* Al2 Cs2 S1 Sb2 (No. 12): r²SCAN ⟨d⟩ from the Sb site to its 3 NNs 2.723 Å